First-principles data

According to PBE0@PBE, the (100) surface of HfO2 (space group P42/nmc) (8.9 Å film) has a conduction band minimum below the vacuum level of 1.03 eV. In experiments on HfO2 (phase not stated), the electron affinity is 2.7 eV.
At the PBE+D3(BJ) level, InGa3Se3S (space group P3m1) shows a unit cell dimension a of 3.786 Å and a lattice constant c of 15.91 Å.